Simulation summary

| crystal | symmetry | system | method | remark | result |
|---|---|---|---|---|---|
| RbBF4 | Pnma, orthorhombic | - | DFT-r2SCAN | - | density 3.15 g/cm3; energy above the convex hull of competing phases -299 meV per atom; cohesive energy of the solid 5.00 eV/atom |
| Si: silicon with 1 F, 3 Si and 1 H added, in charge state +2, structure b0f076 | - | - | PBEsol | - | total energy change from the initial state 0.42 eV |
| SiC: 4H-SiC with 2 Al and 3 C added, and 2 Si removed, in charge state −1, structure 78f1b0 | - | - | DFT-r2SCAN | - | total energy change from the initial state -0.60 eV |
| Ni3P | Pm-3m, cubic | - | DFT-PBE | - | magnetic moment 0.00 μB per atom |
| Mg2IrH7 | Fm-3m | - | DFT-r2SCAN | - | cell volume per atom 7.3 Å^3/atom |
| CsLaBe4N4 | P4/mcc, tetragonal | - | r2SCAN+rVV10 | - | ΔHf -1.00 eV/atom |
| TiBH | R-3m, rhombohedral | - | DFT-r2SCAN | - | ΔHf -0.82 eV/atom |
| PoOI2 | P21/m | (001) surface | r2SCAN+rVV10 | - | surface energy per unit area 0.12 J/m² |
| ilmenite AgSbO3 | - | - | DFT-r2SCAN | - | magnetic moment 0.00 μB per atom |
| Mg2CuIn2 | I4/mmm, tetragonal | (001) face | RPBE | - | RPBE-calculated hydrogen adsorption energy ΔE_H* 0.71 eV |
| ErIr2Si2 | I4/mmm | - | DFT-r2SCAN | 4f moments left out | magnetic moment 0.00 μB per atom |
| Ti4MoSiSb2 | I4/mcm, tetragonal | - | DFT-r2SCAN | - | density 6.79 g/cm3; energy above the convex hull of competing phases 41 meV per atom; cohesive energy of the solid 4.84 eV/atom; Fermi-level density of states 0.72 per eV per atom |